Simulation summary

Within PBEsol, KLu₂NbO₆ (R3, No. 146) (remark: without LO-TO splitting) is found to have a top zone-centre optical mode of 689 cm^-1. NaLiMgSe2 (P3m1) was studied in PBEsol, where its lowest ω_opt(Γ) (< 0 if imaginary) equals 81.36 cm^-1, its average lattice thermal conductivity at room temperature equals 2.557 W m-1 K-1, its phonon thermal conductivity perpendicular to the c-axis at room temperature equals 3.095 W m-1 K-1, its κ_ph ∥ c at room temperature equals 1.482 W m-1 K-1 and its direction-averaged lattice contribution to the thermal conductivity at room temperature with every element isotopically pure equals 2.592 W m-1 K-1. Mg₂ZnO₃ (P-6m2, No. 187) ((0001) in-plane biaxial strain of -1%) was studied in rigid-ion Morse (force field), where its volume equals 11.0 Å³ per atom. brownmillerite Ca₂Al₂O₅ was studied in DD-r²SCANH, where its calculated energy gap equals 6.96 eV. ordered BaAl₂Si₁.₅Ge₀.₅ (P-4m2, No. 115) was studied in SG4 (remark: without LO-TO splitting), where its top zone-centre optical mode equals 347 cm^-1. Within rev-vdW-DF2, In4AlN5 (R3m) is found to have a calculated energy gap of 0.00 eV. Nb₂NiAl₈ (P4/mmm, No. 123) was studied in MACE-MPA-0 (machine-learned potential), where its volume equals 15.4 Å³ per atom. Within SevenNet-l3i5 (machine-learned potential), NbMoGe₂Si₂ (Amm2, No. 38) is found to have a lowest ω_opt(Γ) (< 0 if imaginary) of 84.75 cm^-1. Hf4NbWAl6 (C2/m) was studied in HSE06, where its lowest ω_opt(Γ) (< 0 if imaginary) equals -68.23 cm^-1. Within SevenNet-0+D3(BJ) (machine-learned potential), BaAl₂SnO₆ (P-3m1, No. 164) (remark: doubtful: the cell is unstable against strain in DFT) is found to have a VRH shear modulus G of 44.62 GPa, a VRH Young's modulus of 120.8 GPa, a C11 of 151.7 GPa, a C12 of 99.48 GPa, a C13 of 137.7 GPa and a C33 of 298.7 GPa. CrCoSe2 (P-31m) was studied in PBEsol+SOC (remark: doubtful), where its net spin moment equals 0.91 Bohr magnetons per atom. Within r²SCAN+SOC, AuAgF₆ (R-3, No. 148) (remark: doubtful) is found to have a directional harmonic mean hole mass ⟨1/m_h*⟩⁻¹ of 0.571 mₑ.